Calculated properties

According to BEEF-vdW, BaSrHfSe4 in No. 6 (remark: doubtful: it includes the strain energy of another functional's geometry) has a mixing enthalpy with respect to P21/m Ba2HfSe4 and P21/m Sr2HfSe4 of 9.757 meV atom⁻¹.